DFT results

DFT-PBEsol run on InScY4Sb6 (Cm, no. 8) finished: G_Hill = 7.62 GPa, Hill Young's modulus E_H = 21.65 GPa, ν_VRH = 0.421, polycrystalline P-wave velocity = 3.333 km s⁻¹, isotropic aggregate V_S = 1.233 km s⁻¹, Debye temperature from elastic constants = 128.1 K
PET-OMat-S (machine-learned potential) run on LaRuGeN (P4/nmm, no. 129) finished: G_Hill = 55.52 GPa, Hill Young's modulus E_H = 146.0 GPa, elastic stiffness c11 = 184.0 GPa, elastic stiffness c12 = 74.43 GPa, elastic stiffness c13 = 109.7 GPa, elastic stiffness c33 = 266.9 GPa
SevenNet-l3i5 (machine-learned potential) run on CsRbHOI (Cm, no. 8) finished: G_Hill = 4.13 GPa, Hill Young's modulus E_H = 10.72 GPa, ν_VRH = 0.298, polycrystalline P-wave velocity = 2.059 km s⁻¹, isotropic aggregate V_S = 1.104 km s⁻¹, Debye temperature from elastic constants = 111.7 K
PET-MAD-S 1.6 (machine-learned potential) run on Cu6SnWSe4S4 (Imm2, no. 44) finished: G_Hill = 22.42 GPa, Hill Young's modulus E_H = 59.35 GPa, largest normal-mode wavenumber at the simulation cell's Brillouin-zone center = 413.1 cm-1, ΔH_mix relative to Cu6SnWSe8 (F-43m) and Cu6SnWS8 (F-43m) = 2.309 meV atom⁻¹, ν_VRH = 0.323, polycrystalline P-wave velocity = 3.930 km s⁻¹
PET-OMat-S (machine-learned potential) run on Mg4ZnGa (I422) finished: G_Hill = 14.73 GPa, Hill Young's modulus E_H = 40.05 GPa, elastic stiffness c11 = 61.53 GPa, elastic stiffness c12 = 38.52 GPa, elastic stiffness c13 = 39.19 GPa, elastic stiffness c33 = 73.84 GPa
DFT-PBEsol run on InGa2BAsP3 (Cm) finished: G_Hill = 47.25 GPa, Hill Young's modulus E_H = 119.4 GPa, largest normal-mode wavenumber at the simulation cell's Brillouin-zone center = 618.3 cm-1, ΔH_mix relative to InGa2BAs4 (Cm) and InGa2BP4 (Cm) = 31.89 meV atom⁻¹, ν_VRH = 0.263, calculated Vickers hardness (empirical relation) = 7.135 GPa
DFT-PBEsol run on Ga2SiS (I-42d, no. 122) finished: G_Hill = 37.01 GPa, Hill Young's modulus E_H = 93.72 GPa, elastic stiffness c11 = 98.46 GPa, elastic stiffness c12 = 54.01 GPa, elastic stiffness c13 = 48.27 GPa, elastic stiffness c33 = 102.8 GPa
SevenNet-0 (machine-learned potential) run on Zr2Ta5NbO12 (P1, no. 1) finished: G_Hill = 41.40 GPa, Hill Young's modulus E_H = 110.7 GPa, largest normal-mode wavenumber at the simulation cell's Brillouin-zone center = 633.0 cm-1, ΔH_mix relative to ZrNb3O6 (R-3) and ZrTa3O6 (R-3) = -6.607 meV atom⁻¹, ν_VRH = 0.336, polycrystalline P-wave velocity = 4.589 km s⁻¹